[HSE06 on r2SCAN geometries] amorphous In-Ga-Zn-O (In:Ga:Zn = 5:1:3), In atom (bonded to 5 O at 2.02 to 2.28 Å), quenched structure 4, no defects (remark: such values missed their lab check, which had only other elements; a learned potential made the glass): ¹¹⁵In quadrupolar coupling constant C_Q = -175 MHz
[r²SCAN] amorphous In-Ga-Zn-O (In:Ga:Zn = 4:1:1), In atom (bonded to 6 O at 2.09 to 2.40 Å), quenched structure 3, no defects (remark: such values missed their lab check, which had only other elements; a learned potential made the glass): ¹¹⁵In quadrupolar coupling constant C_Q = -120 MHz, EFG tensor asymmetry = 0.73